Computed values

formula; space group; system; theory; remark; result
YAg2; I4/mmm; -; RPBE + Boltzmann transport with electron-phonon scattering; the same calculation in r2SCAN missed its lab check on Hall coefficients for a constant mean free path; "ordinary weak-field Hall coefficient at 295 K (negative if electron-like) (field along a) -3.44 ×10⁻¹⁰ m³/C; ordinary weak-field Hall coefficient at 295 K (negative if electron-like) (field along c) 1.15 ×10⁻¹⁰ m³/C; ordinary weak-field Hall coefficient at 295 K (negative if electron-like) (averaged over directions) -1.91 ×10⁻¹⁰ m³/C; phonon-limited Hall mobility at 295 K (from the means over directions) 17 cm²/(V s)"
SrZn2Ge2; I4/mmm; r2SCAN structure; r²SCAN+SOC + Boltzmann transport with a constant relaxation time; the same calculation in r2SCAN missed its lab check on Hall coefficients for a constant mean free path; "ordinary weak-field Hall coefficient at 295 K (negative if electron-like) (field along a) 8.86 ×10⁻¹⁰ m³/C; ordinary weak-field Hall coefficient at 295 K (negative if electron-like) (field along c) 2.01 ×10⁻¹⁰ m³/C; ordinary weak-field Hall coefficient at 295 K (negative if electron-like) (averaged over directions) 6.58 ×10⁻¹⁰ m³/C"
nickel digermanide (NiGe2); Cmce; r2SCAN structure, axes c < b < a; PBEsol + Boltzmann transport with a constant relaxation time; the same calculation in r2SCAN missed its lab check on Hall coefficients for a constant mean free path; "ordinary weak-field Hall coefficient at 295 K (negative if electron-like) (field along a) 3.52 ×10⁻¹⁰ m³/C; ordinary weak-field Hall coefficient at 295 K (negative if electron-like) (field along b) -1.08 ×10⁻¹⁰ m³/C; ordinary weak-field Hall coefficient at 295 K (negative if electron-like) (field along c) -1.32 ×10⁻¹⁰ m³/C; ordinary weak-field Hall coefficient at 295 K (negative if electron-like) (averaged over directions) 0.371 ×10⁻¹⁰ m³/C"
YPb3; Pm-3m; r2SCAN structure; r²SCAN + Boltzmann transport with a constant relaxation time; this method missed its lab check on Hall coefficients for a constant mean free path; ordinary weak-field Hall coefficient at 295 K (negative if electron-like) 0.481 ×10⁻¹⁰ m³/C
Li4RhH4; I4/m; r2SCAN structure; HSE06 + Boltzmann transport with a constant relaxation time; "the same calculation in r2SCAN missed its lab check on Hall coefficients for a constant mean free path; a component's sign depends on the scattering that is assumed"; "ordinary weak-field Hall coefficient at 295 K (negative if electron-like) (field along a) 0.352 ×10⁻¹⁰ m³/C; ordinary weak-field Hall coefficient at 295 K (negative if electron-like) (field along c) -8.19 ×10⁻¹⁰ m³/C; ordinary weak-field Hall coefficient at 295 K (negative if electron-like) (averaged over directions) -2.50 ×10⁻¹⁰ m³/C"
CsCl-type LiPd; Pm-3m; -; RPBE + Boltzmann transport with electron-phonon scattering; the same calculation in r2SCAN missed its lab check on Hall coefficients for a constant mean free path; "ordinary weak-field Hall coefficient at 295 K (negative if electron-like) -1.23 ×10⁻¹⁰ m³/C; phonon-limited Hall mobility at 295 K 40 cm²/(V s)"
NbReSi; Ima2; r2SCAN structure, axes c < a < b; r²SCAN + Boltzmann transport with a constant mean free path; "this method missed its lab check; the mean Hall coefficient's sign depends on the scattering that is assumed; the bands' parts of the mean Hall coefficient nearly cancel, so unequal scattering could change even its sign"; "ordinary weak-field Hall coefficient at 295 K (negative if electron-like) (field along a) 14.9 ×10⁻¹⁰ m³/C; ordinary weak-field Hall coefficient at 295 K (negative if electron-like) (field along b) -8.14 ×10⁻¹⁰ m³/C; ordinary weak-field Hall coefficient at 295 K (negative if electron-like) (field along c) 5.97 ×10⁻¹⁰ m³/C; ordinary weak-field Hall coefficient at 295 K (negative if electron-like) (averaged over directions) 4.24 ×10⁻¹⁰ m³/C"
LuNiGa2; Cmcm; r2SCAN structure, axes a < c < b; PBEsol + Boltzmann transport with a constant relaxation time; the same calculation in r2SCAN missed its lab check on Hall coefficients for a constant mean free path; "ordinary weak-field Hall coefficient at 295 K (negative if electron-like) (field along a) 1.25 ×10⁻¹⁰ m³/C; ordinary weak-field Hall coefficient at 295 K (negative if electron-like) (field along b) 4.67 ×10⁻¹⁰ m³/C; ordinary weak-field Hall coefficient at 295 K (negative if electron-like) (field along c) 3.77 ×10⁻¹⁰ m³/C; ordinary weak-field Hall coefficient at 295 K (negative if electron-like) (averaged over directions) 3.23 ×10⁻¹⁰ m³/C"
BaBi3; Pm-3m; r2SCAN structure; r²SCAN + Boltzmann transport with a constant relaxation time; "this method missed its lab check on Hall coefficients for a constant mean free path; without dispersion, so weakly bound layers or chains may lie too far apart; the lattice has imaginary phonons at 295 K in one or more functionals"; ordinary weak-field Hall coefficient at 295 K (negative if electron-like) 1.31 ×10⁻¹⁰ m³/C
Ni2ZrSn; Fm-3m; r2SCAN structure; HSE06 + Boltzmann transport with a constant mean free path; the same calculation in r2SCAN missed its lab check; ordinary weak-field Hall coefficient at 295 K (negative if electron-like) 3.86 ×10⁻¹⁰ m³/C
Ca5Ag3; I4/mcm; r2SCAN structure; r²SCAN+SOC + Boltzmann transport with a constant relaxation time; the same calculation in r2SCAN missed its lab check on Hall coefficients for a constant mean free path; "ordinary weak-field Hall coefficient at 295 K (negative if electron-like) (field along a) -10.3 ×10⁻¹⁰ m³/C; ordinary weak-field Hall coefficient at 295 K (negative if electron-like) (field along c) -5.45 ×10⁻¹⁰ m³/C; ordinary weak-field Hall coefficient at 295 K (negative if electron-like) (averaged over directions) -8.71 ×10⁻¹⁰ m³/C"
BaRh2Ge2; I4/mmm; r2SCAN structure; r²SCAN+SOC + Boltzmann transport with a constant relaxation time; "the same calculation in r2SCAN missed its lab check on Hall coefficients for a constant mean free path; the mean Hall coefficient's sign depends on the scattering that is assumed"; "ordinary weak-field Hall coefficient at 295 K (negative if electron-like) (field along a) 10.6 ×10⁻¹⁰ m³/C; ordinary weak-field Hall coefficient at 295 K (negative if electron-like) (field along c) -12.5 ×10⁻¹⁰ m³/C; ordinary weak-field Hall coefficient at 295 K (negative if electron-like) (averaged over directions) 2.90 ×10⁻¹⁰ m³/C"